Computed values

W(110) (clean surface), reaction Mo(NtBu)2(NMe2)2 → Mo(NtBu)(NMe2)2* + NtBu* (Mo(NtBu)2(NMe2)2 = bis(tert-butylimido)bis(dimethylamido)molybdenum) at a full inhibitor layer of acetylacetone (enol) (bound by Hacac → C5H7O2* + ½ H2; 2.7 per nm²), 1.48 nm² surface unit cell, gas-phase pressure of 10 Pa
functional: transition-state theory on rev-vdW-DF2//r²SCAN+rVV10
remark: not checked against measurements; from a constrained structure, not a true saddle; the final products' energy is unknown; with estimated vibrations
common logarithm of the net per-site reaction rate in s⁻¹ at 150 °C, competition from other reactions ignored: -100.1
common logarithm of the net per-site reaction rate in s⁻¹ at 250 °C, competition from other reactions ignored: -82.3
common logarithm of the net per-site reaction rate in s⁻¹ at 350 °C, competition from other reactions ignored: -70.1

amorphous SiO₂ with 4.1 OH/nm², reaction O-H* + Hf(NMe2)4 → O-Hf(NMe2)3* + HNMe2 (Hf(NMe2)4 = tetrakis(dimethylamido)hafnium) at a full inhibitor layer of pivalic acid (bound by tBuCOOH + OH* → C5H9O2* + H2O; 2.8 per nm²), less one molecule per cell,, 1.45 nm² surface unit cell, gas-phase pressure of 10 Pa
functional: transition-state theory on optB88-vdW//r²SCAN+rVV10
remark: not checked against measurements; from a constrained structure, not a true saddle; one patch of a glass that a learned potential made; the slab has a lower form; the true top may be higher; with estimated vibrations
common logarithm of the net per-site reaction rate in s⁻¹ at 150 °C, competition from other reactions ignored: 3.8
common logarithm of the net per-site reaction rate in s⁻¹ at 250 °C, competition from other reactions ignored: 2.4
common logarithm of the net per-site reaction rate in s⁻¹ at 350 °C, competition from other reactions ignored: 1.2